At the PBE0-D3(BJ)//ωB97X-D3(BJ) level, the gas-phase ion-pair formation e⁻ + MnCp(CO)2(CNMe) → MnCp(CO)2⁺ + CNMe⁻ (as loosely held pieces) + e⁻ (CNMe: methyl isocyanide) (remark: not checked against measurements; the double hybrid and the other functionals disagree; a ground state's spin is unsure) shows an E_th (thermochemical, 0 K) of 9.03 eV.
According to PBEsol, the band of the O-C stretch of CH3 bonded to O (mixed with the Si-O stretch of O bonded to C and Si; the higher in wavenumber of 2 such; one mode per cell) at the reacting site after the step O-H* + SiPh(OMe)3 → O-SiPh(OMe)2* + MeOH on amorphous SiO₂ surface with 4.1 OH groups per nm² (1.5 nm² per periodic cell) (remark: such values missed their lab check in r2SCAN+rVV10; one small patch, and a learned potential made the glass; the product may have lower forms) has a vibrational frequency in the harmonic approximation of 1101 1/cm.
According to transition-state theory on r2SCAN+rVV10, the reaction Se-Se + H2S → Se-SH + H-Se of one molecule with one Se-Se bond in a-GeSe₂ (at one 2.34 Å bond picked for a low transition state and for a low product, with the attacked Se bonded to 1 Se and 1 Ge, and the leaving Se to 1 Se and 1 Ge at an angle of 101° to the bond) (remark: not checked against measurements; a learned potential made the glass; other bonds change too; may be several orders of magnitude too high; a higher saddle may lie on the way; no tunnelling or back reaction) has an intrinsic rate constant at 25 °C with the molecule in place at the bond (log10 of the value in s⁻¹) of -7.9.
According to HSE06, vacant O site in amorphous In–Ga–Zn oxide (In:Ga:Zn = 5:1:3) (remark: a learned potential made the glass; not checked against measurements) has a standard deviation among samples of the long-range migration barrier measured from the deepest site, charge +2 of 0.18 eV.
At the HSE06 on r2SCAN geometries level, a Ga atom (neighbours O at 1.84, 1.87, 1.92, 1.97 and 2.06 Å; nearest metal Ga at 2.76 Å; 4.27 Å from the defect) at interstitial H (charge 0; as unbonded H; nearest metals Zn at 2.4 Å, Ga at 2.6 Å, Ga at 2.7 Å, Ga at 2.7 Å and Ga at 2.8 Å) in amorphous Ga-Zn oxide (Ga:Zn = 5:1) (remark: a learned potential made the glass; this method's Ga and In couplings were 30 to 70% too small in two measured radicals; the isotropic part lacks core polarization; this form is never the stable one in HSE06) shows an a_iso for ⁶⁹Ga of 21.6 MHz, a principal value of A(⁶⁹Ga) with the smallest magnitude of 19.9 MHz, a principal value of A(⁶⁹Ga) with the second-largest magnitude of 19.9 MHz and a ⁶⁹Ga hyperfine coupling A_zz (largest-magnitude principal value) of 25.0 MHz.
According to r2SCAN, Sn on Ge's site next to interstitial F in diamond-cubic Ge (Fd-3m) (at the measured lattice, charge +1, C1 but nearly Cs symmetry, atom: the defect's F, with 1 Ge and 1 Sn as neighbours) has a largest eigenvalue of the on-site force-constant matrix (all other atoms held fixed) of 17.4 eV/Å², an intermediate principal value of the onsite force-constant tensor Φ_ii (all other atoms clamped) of 3.57 eV/Å² and a self-force constant along the softest principal axis with the rest of the lattice frozen of 0.72 eV/Å².
At the HISS level, an N dangling bond (backed by two Si) with added F near the interface of Si3N4 on the polar faces of GaN (1.8 Å into the amorphous Si3N4 from interface 2, the N face, (000-1), of GaN against Si3N4) (remark: one site in one model; the site was built around H, so may be tight; a lower structure may be missing; the passivant doesn't stay bonded at the defect; the defect moves or rebonds away from this site; not checked against measurements) shows an energy change upon passivation, with atoms supplied by or released as F₂ molecules and the Fermi energy at the center of the GaN bandgap (negative when exothermic) of -2.65 eV and a passivation ΔE (exothermic negative) for reaction with HF giving off 1/2 H₂, Fermi level at gap center of GaN of 0.39 eV.
At the HSE06 + one-dimensional multiphonon theory level, the germanium-vacancy pair (Ge_Al–Vac_N) in wurtzite AlN (P6₃mc, no. 186) (total magnetic moment 1 μB for q = +1 and 0 μB for q = 0) (remark: other routes probably dominate; such values missed their lab check badly, and real capture can be far faster) shows an electron capture cross section by direct multiphonon emission at room temperature for the defect in charge state +1 of 3.3e-19 cm², an electron capture cross section by direct multiphonon emission at 150 K for the defect in charge state +1 of 1.9e-19 cm², an electron capture cross section by direct multiphonon emission at 450 K for the defect in charge state +1 of 9.6e-19 cm², an electron capture coefficient C_n at room temperature by direct multiphonon capture, initial charge state +1 of 7.1e-12 cm³/s and an activation energy of the electron capture cross-section near 300 K, charge state +1 of 0.05 eV.
At the HSE06 on r2SCAN geometries level, an O atom (bonded to 1 In and 2 Zn; to 1 In and 3 Zn without the defect; 3.52 Å from the defect) at an O vacancy (charge +2; the missing O was bonded to 1 In and 3 Zn; nearest metals Zn at 2.2 Å, In at 2.3 Å, Zn at 2.3 Å, Zn at 2.5 Å and Zn at 3.3 Å) in amorphous indium zinc oxide with an atomic In:Zn ratio of 1:5 (remark: such values missed their lab check; a learned potential made the glass) shows an electric quadrupole coupling constant C_Q of the O-17 nucleus of -5.90 MHz.
At the HSE06 on r2SCAN geometries level, AlSb (space group F-43m) doped with Mg to 1.1×10²¹ cm⁻³ (6.25% substitution of Al) (periodic dopant array, charge state q = 0, cell fixed to the undoped r2SCAN+rVV10 lattice, no SOC) (remark: this method missed its lab check) shows a rigid-band optical mass of the undoped host at the same hole density of 0.437 mₑ and an unscreened plasma frequency ħω_p (rigid-band model of the undoped host, same hole density) of 1.84 eV.
At the RPBE//rev-vdW-DF2 level, CH₃CH₂CHCH₂_ads on rhodium (100) (remark: the same calculation in rev-vdW-DF2 missed its lab check) shows an adsorption energy (negative values indicate binding) of -0.31 eV and an E_form using CH₄ gas and H₂ gas as references of 3.52 eV.
At the r2SCAN level, interstitial H in amorphous In-Sn-Zn oxide (In:Sn:Zn = 4:1:1) (150-atom sample no. 4) (remark: a learned potential made the glass; not checked against measurements; the RPA puts such levels lower in energy) shows a (+1/-1) transition level below the conduction band minimum (most stable site for each charge state, hydride only for charge -1) of -1.50 eV.
At the rev-vdW-DF2 level, H₂ on Mo(321) with 3.6 preadsorbed N(CH₃)₂ per nm² (slab cell with a surface area of 1.11 nm²) (remark: an adsorbed state may be short-lived; it may split as it lands) shows a q_Bader(ads) of -0.20 e, a change in work function due to adsorption of -0.04 eV and a highest harmonic wavenumber of the adsorbate of 2354 1/cm.
According to r2SCAN, the carbon-sulfur pair (C_Si–S_C) in 4H-SiC (4H polytype, 0 charge state, C site with 4 Si neighbors at 1.88–1.90 Å and Si site with 4 C neighbors at 1.88–1.89 Å) (remark: such values missed their lab check) has a defect-induced change in the 1s binding energy of one carbon atom 1.3 Å from the center of the defect (initial-state model, relative to the perfect crystal) of 1.73 eV, an initial-state chemical shift of the C 1s binding energy with respect to the defect-free host, averaged over 3 atoms located 2.0 Å from the center of the defect of 0.52 eV, an initial-state chemical shift of the C 1s binding energy with respect to the defect-free host, averaged over 2 atoms located 3.4 Å from the center of the defect of 0.18 eV and an initial-state chemical shift of the C 1s binding energy with respect to the defect-free host, averaged over 3 atoms located 4.1 Å from the center of the defect of -0.32 eV.
At the RPBE//rev-vdW-DF2 level, HCO* → CH* + O* on Al/Co-terminated CoAl(110) with 3.3 preadsorbed Al(CH₃) per nm² (slab cell with a surface area of 0.91 nm²) (remark: the program warned about an electronic state) shows an activation barrier relative to the adsorbed reactant of 0.45 eV, a transition-state energy relative to the separately adsorbed products of 1.27 eV and a change in apparent activation energy relative to the clean surface, both measured from the gas phase of -0.05 eV.
According to PBEsol + Landauer transport, the CsCl-type NiAl Σ3 (111)[11̄0] symmetric tilt boundary with Zn replacing Al (3.52 solute atoms/nm²) (remark: the same calculation in r2SCAN missed its lab check on pure metals' clean boundaries; the solute hardly binds there; the solute's site lies off the boundary plane; may not be converged) has a change in specific resistance relative to the clean grain boundary of 0.084 fΩ m², an area-normalized resistance of 0.764 fΩ m², an electron reflection coefficient R (mean) of 45.3 % and a Landauer conductance per unit cross-sectional area of 0.5926 ×10¹⁵ S/m².
At the RPBE on r2SCAN geometries level, antimony at a substitutional site (Sb_Zr) in hexagonal Zr (P6₃/mmc, no. 194) (remark: not checked against measurements) shows a solution energy of Sb relative to bulk Sb of -1.29 eV.
At the r2SCAN level, hexagonal tantalum nitride TaN (P6̄m2, no. 187) (WC structure, under uniaxial tensile stress along [21̄1̄3]) (remark: past the first instability in r2SCAN) shows a stored elastic energy at 15% elongation of 300.2 meV per atom, a stored elastic energy at 17.5% elongation of 376.8 meV per atom, a stored elastic energy at 20% elongation of 452.7 meV per atom and a stored elastic energy at 22.5% elongation of 525.7 meV per atom.
According to r2SCAN, a free-standing 0.47 nm diameter [100] nanowire of ScAl (Pm-3m) (3 atoms per repeat, as Al2Sc) (remark: this method missed its lab check on elements' work functions; the relaxation wasn't fully converged; magnetic here, unlike the bulk, perhaps spuriously) has a workfunction ϕ of 3.45 eV.
At the HSE06 ΔSCF on r2SCAN+rVV10 geometries level, an F atom (in C5HF6O2; bonded to C; F-C 1.32 Å; one of 2 alike) of reacted hexafluoroacetylacetone (enol) (split into C5HF6O2 (on Hf) and H (on O)) on fluorinated m-HfO₂(001) with 7.6 bridging F/nm² (surface coverage 0.95 nm⁻²) (remark: not checked against measurements; one of several forms of this termination; the surface is metastable, as it has a lower form; other products may be lower) shows a F 1s binding energy shift with respect to F bonded to C in Hhfac vapor, average of 3 like atoms of -0.33 eV.
According to transition-state theory on RPBE with r2SCAN+rVV10's prefactor, isolated Au(ads) on biaxially strained Ir(111) (ε = −3%, compressive) (remark: not checked against measurements) has a hop frequency per pathway in the easiest direction at 25 °C of 1.3e+10 s⁻¹ and a hop frequency per pathway in the easiest direction at 100 °C of 3.1e+10 s⁻¹.
At the HSE06 level, an O vacancy with added 2 F near the interface of HfO2/SiO2 on Si(001) (0.1 Å inside the amorphous SiO₂ layer from interface 1, the top (001) Si face) (remark: one site in one model) shows a total spin moment in charge state 0 of 0.00 μB.
According to RPBE on r2SCAN geometries, dissolved Rh in Ru (P63/mmc) (remark: the same calculation in r2SCAN missed its lab check on differences between solutes) has an equilibrium activation energy for diffusion by the vacancy mechanism, relative to its most stable site of 4.69 eV.
At the LAK ΔSCF on r2SCAN geometries level, the nearest metal to an H on metal at an O vacancy holding one H (charge +1) in amorphous mixed oxide of indium, gallium and zinc in the atomic proportions 2:1:1 (remark: not checked against measurements; a learned potential made the glass; without the cell's charged background, about 0.2 eV higher per unit of positive charge; some sites include a lasting rearrangement of the glass) shows an In 3d core-level shift (CLS) averaged over 9 In sites and referenced to the mean In binding energy in the defect-free film of 0.14 eV, a minimum In 3d core-level shift (CLS) across 9 In sites, referenced to the mean In binding energy in the defect-free film of -0.27 eV, a highest In 3d core-level shift among 9 In sites, relative to the mean In 3d binding energy of the defect-free film of 0.36 eV, an average In 3d BE shift for the 6 sites with 4 O and 1 H nearest neighbors (vs. the In mean in the defect-free film) of 0.18 eV, an average In 3d BE shift for the 3 sites with 5 O and 1 H nearest neighbors (vs. the In mean in the defect-free film) of 0.07 eV and a Zn 2p core-level shift (CLS) averaged over 7 Zn sites and referenced to the mean Zn binding energy in the defect-free film of 0.44 eV.
According to rev-vdW-DF2, the elementary step *HfHNCl → *HfHCl + *N on the Hf/N-terminated (100) facet of HfN has a length of the breaking Hf-N bond in the transition state of 2.89 angstrom, a TS imaginary mode frequency with a frozen slab (absolute value) of 66 1/cm, a Bader charge on the adsorbate in the transition state (net) of -1.42 e and a ZPE(TS) − ZPE(reactant state) of -0.03 eV.
At the r2SCAN level, the boron-hydrogen pair (B_Ga–Hᵢ) in zincblende GaAs (charge -1, C3v symmetry, local vibrational mode: the 3rd highest of 4, 2-fold degenerate) shows a harmonic vibrational frequency shift on substituting ¹⁰B for the defect's ¹¹B of 23.7 1/cm.
According to ωB97M-V/SMD//B3LYP-D4, the first intermediate in the aqueous cleavage of the Sn-O bond of SnF3-OSi(OH)3 (a cluster model of a silicate of Sn) by F⁻ (3 further explicit waters, etchant at 1 mol/L, a path on which the metal first binds the new group; at this point: with the bond whole and a new group other than water on the metal) has a Sn-O WBO (bond to leaving group) of 0.55, an IAO partial charge of the central Sn of 2.11 e and a leaving O atom charge (IAO) of -1.06 e.
At the r2SCAN on r2SCAN+rVV10 geometries level, the reaction Ge-Se + NH3 → Ge-NH2 + H-Se of one molecule with one Ge-Se bond in a-GeSe (one typical site, bond length 2.4 Å, attacked Ge bound to 2 Se and 2 Ge, leaving Se bound to 2 Ge with a bond angle of 94°) (remark: the same calculation in r2SCAN+rVV10 missed its lab check on reaction energies; a learned potential made the glass; other bonds change too) shows an energy change on reaction, starting from the free gas and the gas-free glass (negative when favoured) of 1.51 eV.
According to r2SCAN, Tm:HfO₂ in the antipolar Pbca phase, 6.25 cation% Tm, with compensating V_O on 1.56% of O sites (cell and ions relaxed to zero stress, single Hf₃₀Tm₂O₆₃ SQS cell) (remark: not checked against measurements) has an E − E_Pca2_1 of -12.3 meV per formula unit.
According to r2SCAN, an O atom (bonded to 4 In; 3.10 Å from the defect) at interstitial H (charge -1; as a hydroxyl; nearest metals Zn at 2.2 Å, In at 2.3 Å, In at 2.6 Å, In at 2.8 Å and In at 3.4 Å) in amorphous In-Zn oxide (In:Zn = 5:1) (remark: not checked against measurements; a learned potential made the glass; it may ionize in a larger cell; metals trap two of the electrons, and in HSE06 such forms are almost never as stable as charge +1; without the cell's charged background, about 0.2 eV higher per unit of positive charge; with the core hole its sign may differ) has an initial-state O 1s core-level shift (CLS) from the mean O binding energy in the defect-free film of -0.27 eV and an initial-state O 1s core-level binding energy shift relative to the same atom in the defect-free structure of -0.02 eV.
At the DD-PBE0 on HSE06 geometries level, a manganese dopant on a gallium site (Mn_Ga) in hexagonal GaN (charge +1, spin 3/2, about Cs symmetry, nucleus: Ga with 4 N at 1.93 to 1.95 Å, 3.23 Å from the atom with the most spin, mean of 2 alike) (remark: the isotropic part lacks core polarization) shows an isotropic hf interaction constant a of ⁶⁹Ga of 21.1 MHz and a b(⁶⁹Ga) (axial hf term, A∥ = a + 2b) of 1.75 MHz.
At the HSE06 on r2SCAN geometries level, a Ga atom (bonded to 4 O; 2.58 Å from the defect) at interstitial H (charge +1; as a hydroxyl; nearest metals Zn at 2.3 Å, Ga at 2.6 Å, Ga at 2.6 Å, Zn at 2.6 Å and Zn at 2.7 Å) in amorphous gallium zinc oxide with an atomic Ga:Zn ratio of 1:1 (remark: such values missed their lab check; a learned potential made the glass) shows a ⁷¹Ga C_Q of -14.3 MHz.